Calculated properties

Task: estimate the r2SCAN result for Al$_9$Sb$_8$N (#1).
Answer: net magnetic moment μ 0.00 μB/atom

Task: estimate the PBE0 result for ordered Ba$_2$Hf$_{0.875}$Zr$_{0.125}$O$_4$ (#123).
Answer: net magnetic moment μ 0.00 μB/atom

Task: estimate the r2SCAN+rVV10 result for ordered InSe$_{0.5}$S$_{0.5}$ (#160).
Answer: net magnetic moment μ 0.00 μB/atom

Q: What does r2SCAN give for Ca$_2$Pd$_3$Au$_4$ (#69)?
A: The net magnetic moment μ is 0.00 μB/atom.

Q: What does r2SCAN give for SrMg$_{31}$Ru$_{32}$P$_{32}$ (#8)?
A: The net magnetic moment μ is 0.00 μB/atom.

Task: estimate the r2SCAN result for Zr$_5$CN$_4$ (#166).
Answer: net magnetic moment μ 0.00 μB/atom

Task: estimate the r2SCAN result for D03 Fe3Co (Fm-3m).
Answer: net magnetic moment μ 2.43 μB/atom
Measurements on Fe3Co (phase not stated) find a saturation moment per atom of 2.5 μB (approximate peak value of Fe-Co alloys near this composition).

Task: estimate the r2SCAN result for Pd$_4$Au$_3$Zn (#123).
Answer: net magnetic moment μ 0.00 μB/atom

Q: What does r2SCAN give for Cs$_8$Hg$_7$TiH$_8$F$_{48}$ (#8)?
A: The net magnetic moment μ is 0.00 μB/atom.

Task: estimate the r2SCAN+U+rVV10 result for magnesium aluminium oxide spinel.
Answer: net magnetic moment μ 0.00 μB/atom

Q: What does r2SCAN give for Dy1 P2 Pt8 (C2/m) (remark: 4f moments left out)?
A: The net magnetic moment μ is 0.00 μB/atom.

Q: What does r2SCAN+rVV10 give for Zn3Al2Se6 (R3)?
A: The net magnetic moment μ is 0.00 μB/atom.

Q: What does r2SCAN give for Dy$_2$MgSe$_4$ (#227) (remark: 4f moments left out)?
A: The net magnetic moment μ is 0.00 μB/atom.

Task: estimate the r2SCAN+rVV10 result for HfBe$_2$ (#191).
Answer: net magnetic moment μ 0.00 μB/atom

Task: estimate the r2SCAN result for CaMn$_2$F$_6$ (#162) (remark: the magnetic order is undecided).
Answer: net magnetic moment μ 1.11 μB/atom

Task: estimate the r2SCAN result for Co$_{15}$SiB$_{16}$ (#8).
Answer: net magnetic moment μ 0.00 μB/atom